Calculated properties

compound, symmetry, system, functional, remark, result
LaIr3B2, P6/mmm, -, DFT (PBEsol), -, density of states within about 0.2 eV of the Fermi level 0.406 states/eV per atom
BaAl2HfO6, "P4/mmm, #123", at 5 gigapascals, DFT (PBEsol), -, change in volume -2.323 %
Sr2Bi2O5, "P2_1/c, #14", -, MACE-MPA-0 (machine-learned potential), -, volume 18 Å³ per atom
Ge3Si3C2, R3m, -, DFT (PBE), -, lattice constant a 3.544 Å; lattice constant c 35.94 Å; density 4.157 g/cm³; mean distance to the nearest neighbour 2.122 Å
BaSnZr2O6, "I-42m, #121", -, DFT (PBEsol), doubtful, mean electron effective mass 0.55 electron masses
In3PSb2, P3m1, on the lattice of In3AsSb2, DFT (PBE), -, density of states within about 0.2 eV of the Fermi level 0.065 states/eV per atom
Hf3ZrN4, "Cmmm, #65", +2% biaxial strain parallel to (001), DFT (PBE), -, volume 12 Å³ per atom
NaLaHf2O6, "Amm2, #38", -, DFT (PBEsol), -, density 7.569 g/cm³; mean distance to the nearest neighbour 2.130 Å; lattice constant a 8.206 Å; lattice constant b 5.709 Å; lattice constant c 5.758 Å; mean distance from the Hf site to its 6 nearest neighbours 2.050 Å
Pb3MgSe4, "R-3m, #166", -, PET-MAD-S 1.6 (machine-learned potential), -, volume 27 Å³ per atom
Ge3Sn, P-4m2, -, DFT (PBE), -, bulk modulus 51 GPa
In8TeS3Se4, "P3m1, #156", -2% strain applied along the [1-100] axis, r²SCAN+D3(BJ), -, volume 29 Å³ per atom
GeSb2Te4, "R3m, #160", +1.5% biaxial strain parallel to (0001), rev-vdW-DF2, -, volume 32 Å³ per atom
Pt2GaBi, "Pmmn, #59", "biaxially strained by -3% in the (001) plane, cell otherwise fixed", rev-vdW-DF2, -, "density of states within about 0.2 eV of the Fermi level 0.393 states/eV per atom; energy relative to the unstrained cell 37.48 meV/atom; mean in-plane stress, positive in tension -10.37 GPa"
Ni3Cu3Sn2, Pmm2, +1% uniaxial strain along [001], DFT (PBEsol), -, volume 13 Å³ per atom
Tm4Fe7Ge6, Im-3m, -, DFT (PBE), -, lattice constant a 8.143 Å
Cd3SeTe2, "I-4m2, #119", at 3 gigapascals, DFT (PBEsol), -, change in volume -5.658 %
t-ZrO2, -, "+2.4% strain along the [001] axis, no transverse cell relaxation", RPBE, -, lowest optical phonon at the zone centre (negative if imaginary) 48.34 cm⁻¹
Ga2AlPAs2, "P3m1, #156", -, WC, -, mean electron effective mass 0.06 electron masses
Ge2CO2, "I-4m2, #119", -0.5% biaxial strain parallel to (001), PBE+D3(BJ), -, static dielectric constant 9
Zn2GeSiN4, "Pc, #7", -, PET-MAD-S 1.6 (machine-learned potential), -, bulk modulus 190 GPa
SnCO4, "I-4, #82", "biaxially strained by +2.4% in the (001) plane, cell otherwise fixed", PBE0@PBE, -, calculated smallest direct gap 5.612 eV
AgCu6In5, "P3m1, #156", -, r2SCAN meta-GGA, -, density of states within about 0.4 eV of the Fermi level 0.335 states/eV per atom
Bi2RuVO6, "P4/mmm, #123", at 4 gigapascals, r2SCAN meta-GGA, doubtful, volume 12 Å³ per atom
HfZrSi2, "P2_1/c, #14", -, PET-OMAD-S (machine-learned potential), -, volume 17 Å³ per atom